Crystal & Symmetry & System & Method & Remark & Result \\
\hline
Pb2SSe & - & sheet, on the lattice of Sn2SSe & HSE06@PBE & doubtful: the k-points may have missed a band edge, or a crossing of bands & E$_{vac}$ − E$_{CBM}$ 3.49 eV \\
Mg$_3$Zn$_2$O$_5$ & I4/mmm & - & DFT (PBEsol) & - & directionally averaged hole effective mass (harmonic mean) 0.842 m_e \\
Cd$_2$Ag$_3$In$_3$ & P$\bar{6}$m2 & - & DFT (PBEsol) & - & calculated band-gap energy 0.00 eV \\
Ga2NP & P3m1 & -3% biaxial strain in the (0001) plane & DFT (PBE) & - & a-axis length 3.446 Å; c-axis lattice parameter 5.983 Å; ρ 4.979 g/cc; nearest-neighbor distance averaged over all atoms 2.068 Å; shortest Ga–neighbor distance in the first coordination shell 1.974 Å; distance from gallium to the furthest atom in its first coordination sphere 2.379 Å \\
Na$_3$AsSe$_3$ & R3c & cell parameters taken from Ag$_3$AsSe$_3$ & DFT (PBEsol) & - & directionally averaged hole effective mass (harmonic mean) 1.945 m_e \\
MgSc2V2Cd & Cmmm & +0.8% biaxial strain in the (001) plane & MACE-MPA-0 (machine-learned potential) & - & V/N 19.8 Å³/atom \\
AuBe5-type ZrNi$_5$ & F$\bar{4}$3m & (111)-plane biaxial strain: +2.4%, cell clamped out of plane & DFT (PBE) & - & nearest-neighbor distance averaged over all atoms 2.513 Å; shortest Ni–neighbor distance in the first coordination shell 2.373 Å; distance from nickel to the furthest atom in its first coordination sphere 2.963 Å \\
TiN & Fm$\bar{3}$m & cell parameters taken from ZrN & DFT (PBEsol) & without LO-TO splitting & highest phonon wavenumber at q = 0 (without LO–TO splitting) 257 cm^-1 \\